Simulation summary

According to HSE06+D3(BJ), a Bi atom occupying a Sn lattice site (Bi$_{\mathrm{Sn}}$) (site 4 of 7) in Sn$_{7}$MgO$_{8}$ (space group I4mm, #107) (1 in 14) (remark: doubtful) has an energy of substitution of 1.37 eV.
According to r2SCAN, a Cu atom occupying a Fe lattice site (Cu$_{\mathrm{Fe}}$) in ferrous fluoride (space group Pa-3, #205) (1 in 16) has an energy of substitution of -2.27 eV.